First-principles data

Calculations on FeV2NbTi2 (C2/m, monoclinic) with WC (remark: doubtful: it includes the strain energy of another functional's geometry) yield an excess enthalpy over a mechanical mixture of R-3m Ti2V3Fe and R-3m Ti2Nb3Fe of 24.57 meV atom⁻¹.